DFT results

| Crystal | Symmetry | System | Method | Remark | Result |
|---|---|---|---|---|---|
| SiC | F-43m | in shear on (110) along [001], other stresses relaxed | PBEsol | - | τ_true at shear strain γ = 1.4% 3.42 GPa; τ_true at shear strain γ = 3.5% 8.52 GPa; τ_true at shear strain γ = 7% 17.0 GPa; τ_true at shear strain γ = 10.5% 25.3 GPa; τ_true at shear strain γ = 14% 33.4 GPa; τ_true at shear strain γ = 17.5% 40.9 GPa |
| cubic cadmium telluride | F-43m | sheared along [110] on (001), cell otherwise free to relax | r2SCAN | - | τ_true at shear strain γ = 21% 3.70 GPa; τ_true at shear strain γ = 24.5% 4.14 GPa; τ_true at shear strain γ = 28% 4.45 GPa; τ_true at shear strain γ = 31.5% 4.66 GPa; τ_true at shear strain γ = 33.7% 4.73 GPa; τ_true at shear strain γ = 35% 4.72 GPa |
| trigonal Pd2Al3 | P-3m1 | D5_13, shear on the (10-11) plane in the [-12-10] direction, remaining stresses relaxed to zero | r2SCAN | the indices depend on the axes' setting, which may be turned 180° about c from the usual one | τ_true at shear strain γ = 1.4% 1.11 GPa; τ_true at shear strain γ = 3.5% 2.74 GPa; τ_true at shear strain γ = 7% 5.24 GPa; τ_true at shear strain γ = 10.5% 7.63 GPa; τ_true at shear strain γ = 14% 9.77 GPa; τ_true at shear strain γ = 17.5% 11.6 GPa |
| aluminum nitride | P63mc | ordered alloy with boron at a site fraction x = 1/8 on the aluminum sublattice, hexagonal wurtzite, P3m1-symmetric Al7BN8 cell with no net charge, shear deformation in the (10-10)[-12-10] system, otherwise stress-free | RPBE | the structure may change to another form before the highest stress | τ_true at shear strain γ = 16.5% 13.1 GPa; τ_true at shear strain γ = 20% 14.4 GPa; τ_true at shear strain γ = 21.8% 14.7 GPa; τ_true at shear strain γ = 23.5% 14.5 GPa; τ_true at shear strain γ = 23.9% 14.3 GPa |
| cubic platinum dialuminide | Fm-3m | fluorite type, negative pressure of −2 GPa, shear on (001) toward [110], other stresses free to relax, stress and strain taken from the dilated cell | PBEsol | past the first instability in r2SCAN | τ_true at shear strain γ = 14% 5.95 GPa; τ_true at shear strain γ = 17.5% 6.90 GPa; τ_true at shear strain γ = 21% 7.48 GPa; τ_true at shear strain γ = 24.5% 8.14 GPa; τ_true at shear strain γ = 28% 8.85 GPa; τ_true at shear strain γ = 31.5% 9.55 GPa |
| GaAs | F-43m | in shear on (111) along [1-10], other stresses relaxed | PBEsol | - | τ_true at shear strain γ = 21% 5.64 GPa; τ_true at shear strain γ = 24.5% 5.84 GPa; τ_true at shear strain γ = 28% 5.85 GPa; τ_true at shear strain γ = 31.5% 5.68 GPa |
| hexagonal cadmium selenide | P63mc | wurtzite, (10-10)[-12-10] shear, all other stress components relaxed | r2SCAN | - | τ_true at shear strain γ = 1.4% 0.20 GPa; τ_true at shear strain γ = 3.5% 0.50 GPa; τ_true at shear strain γ = 7% 0.96 GPa; τ_true at shear strain γ = 10.5% 1.36 GPa; τ_true at shear strain γ = 14% 1.69 GPa; τ_true at shear strain γ = 17.5% 1.94 GPa |
| Ge | Fd-3m | ordered alloy with P on 1 of 16 Ge sites, neutral Ge15P cell of symmetry F-43m, in shear on (111) along [11-2], other stresses relaxed | PBEsol | - | τ_true at shear strain γ = 21% 3.71 GPa; τ_true at shear strain γ = 24.5% 3.92 GPa; τ_true at shear strain γ = 25.8% 3.93 GPa; τ_true at shear strain γ = 28% 3.89 GPa; τ_true at shear strain γ = 31.5% 3.83 GPa; τ_true at shear strain γ = 35% 3.86 GPa |
| hexagonal carbon | P63/mmc | graphite-type structure, (10-10)[-12-10] shear, all other stress components relaxed | r2SCAN+rVV10 | past the first instability in r2SCAN+rVV10 | τ_true at shear strain γ = 35% 111.4 GPa; τ_true at shear strain γ = 38.5% 109.7 GPa |
| cubic calcia | Fm-3m | sheared along [11-2] on (111), cell otherwise free to relax | RPBE | past the first instability in r2SCAN | τ_true at shear strain γ = 42% 16.1 GPa; τ_true at shear strain γ = 45.5% 15.9 GPa; τ_true at shear strain γ = 49% 15.5 GPa |